cubic potassium hexachlorotellurate [No. 225] was studied in r2SCAN+rVV10, where its mean Bader effective charge QB of K equals 0.90 e, its mean Bader effective charge QB of Te equals 1.83 e and its mean Bader effective charge QB of Cl equals -0.60 e.
Within r2SCAN, potassium rhenium oxide (K5ReO6) [No. 12] is found to have a mean Bader effective charge QB of K of 0.83 e, a mean Bader effective charge QB of Re of 3.08 e and a mean Bader effective charge QB of O of -1.21 e.
Within r2SCAN+rVV10, sodium indium iodide (NaIn3I8) [No. 12] is found to have a mean Bader effective charge QB of Na of 0.86 e, a mean Bader effective charge QB of In of 1.00 e and a mean Bader effective charge QB of I of -0.48 e.
europium nickel silicide (EuNi9Si2) [No. 141] was studied in r2SCAN, where its mean Bader effective charge QB of Eu equals 1.42 e, its mean Bader effective charge QB of Ni equals -0.25 e and its mean Bader effective charge QB of Si equals 0.44 e.
Within r2SCAN+U, sodium cerium oxide (NaCeO2) [No. 141] is found to have a mean Bader effective charge QB of Na of 0.86 e, a mean Bader effective charge QB of Ce of 2.03 e and a mean Bader effective charge QB of O of -1.45 e.
Within r2SCAN, ZnZrF6 [R-3] is found to have a mean Bader effective charge QB of Zn of 1.57 e, a mean Bader effective charge QB of Zr of 2.91 e and a mean Bader effective charge QB of F of -0.75 e.
Within r2SCAN+rVV10, C4H10Cl2NOP [P21/c] is found to have a mean Bader effective charge QB of C of 0.08 e, a mean Bader effective charge QB of H of 0.07 e, a mean Bader effective charge QB of P of 3.37 e, a mean Bader effective charge QB of O of -1.49 e, a mean Bader effective charge QB of N of -1.65 e and a mean Bader effective charge QB of Cl of -0.62 e.
Within r2SCAN+U+rVV10, potassium cobalt bromide (KCoBr4) [No. 70] is found to have a mean Bader effective charge QB of K of 0.86 e, a mean Bader effective charge QB of Co of 1.19 e and a mean Bader effective charge QB of Br of -0.51 e.